DFT results

formula  space group  case  method  N(E) within ~0.2 eV of EF [states/eV per atom]
CuAsS  -  (001)-oriented slab, about 11 Å thick, with Bi for the outermost As  r2SCAN  0.362
C2As2Te  P-3m1  sheet, 1 layer  PBE+D3(BJ)  0.249
TaTiSi4(1 1 0) surface  F222, no. 22  8.3 Å film  AM05  0.535
rock-salt HfC  Fm-3m  (001) surface, 13.9 Å film  WC+SOC  0.145